First-principles data

(100)-oriented Zn2NI surface [Pnma], 9.5 Å slab
functional: HSE06
computed band gap: 2.28 eV

(010)-oriented Nb2Co3Cu surface [Ama2], 8.2 Å slab
functional: HSE06
density of states within about 0.2 eV of the Fermi level: 0.419 states/eV per atom
spin polarisation near the Fermi level: 0.95 %
largest spin moment on one atom: 2.164 μB

(110)-oriented YRhSb surface [F-43m], 4.6 Å slab
functional: PET-OMat-S (machine-learned potential)
surface energy: 0.94 J/m²

Ca4Pt4Si3Ge [R3]
functional: r²SCAN
transverse speed of sound in a polycrystal: 1.661 km/s
elastic Debye temperature: 201.0 K

Ru2Rh2NiAl5 [P4mm]
functional: PBEsol
density of states within about 0.2 eV of the Fermi level: 0.338 states/eV per atom
shear modulus (Hill average): 115.6 GPa
Young's modulus (Hill average): 292.2 GPa
elastic constant C11: 336.9 GPa
elastic constant C12: 143.1 GPa
elastic constant C13: 132.9 GPa

H2MnOCl2 [Pnma], (100) surface, 8.9 Å film
functional: HSE12
largest spin moment on one atom: 4.612 μB

Bi2O2BrI, neutral point defect Bi(I) in a sheet, simulation box of 24 atoms
functional: HSE06
remark: doubtful: the run may have ended in a false, metastable or unconverged electronic or spin state
work function: 5.73 eV

Ga3P2As [Cc], neutral point defect Cu(i), 36-atom simulation cell, with respect to the elemental phases
functional: PBEsol
formation energy: 2.01 eV